Calculated properties

Y_Hf at the 180° domain wall on (100) in polar orthorhombic HfO2 (space group Pca2_1), tetragonal order parameter of equal sign on both sides, polar layers in registry, charge q = -1, defect at (0.5, 0, 0.5) referred to the nonpolar parent cell, 51 Å² of wall per defect | r2SCAN+rVV10 | minimum Y bond length at the lowest-energy domain-wall site: 2.15 angstrom | q_Bader(Y) at the most stable domain-wall site: 2.25 e | shortest bond distance around Y in the more stable domain: 2.14 angstrom | Bader charge on Y in the energetically favored domain: 2.24 e